formula	case	method	remark	segregation energy from a substitutional site in bulk Cu (negative if bound) (most stable site) [eV]
Cu (fcc) sigma-3 (111)[1-10] symmetric tilt grain boundary containing In	one solute atom per 0.66 nm²	DFT (PBEsol)	the same calculation in r2SCAN missed its lab check	0.00